Simulation summary

cubic InBH4 in #216 / r²SCAN+rVV10 / ρ 2.89 g/cm^3 / energy relative to the most stable decomposition products 94 meV/atom / E_coh 3.02 eV/atom
orthorhombic CaZn2AsP in #62 / DFT (r2SCAN) / ρ 4.64 g/cm^3 / energy relative to the most stable decomposition products 85 meV/atom / E_coh 3.00 eV/atom
orthorhombic CuZn3GaS5 in #20 / DFT (r2SCAN) / ρ 4.24 g/cm^3 / energy relative to the most stable decomposition products 3 meV/atom / E_coh 3.46 eV/atom
cubic Na3VO4 in #215 / DFT (r2SCAN) / ρ 2.61 g/cm^3 / energy relative to the most stable decomposition products 42 meV/atom / E_coh 4.71 eV/atom; vs observed: Na3VO4 (cubic): density 2.722 g/cm³
CsFeP in P4/nmm / DFT-PBEsol / ρ 4.19 g/cm^3 / DOS at EF 1.01 per eV per atom
trigonal PtPo2 in #164 / r²SCAN+D4 / ρ 12.21 g/cm^3 / energy relative to the most stable decomposition products -56 meV/atom / DOS at EF 0.43 per eV per atom
Y2PdPt in Fm-3m / DFT-PBEsol / ρ 9.65 g/cm^3 / DOS at EF 0.57 per eV per atom
tetragonal Ba2H in #115 / r²SCAN+rVV10 / ρ 3.71 g/cm^3 / energy relative to the most stable decomposition products 49 meV/atom / E_coh 2.54 eV/atom / DOS at EF 0.84 per eV per atom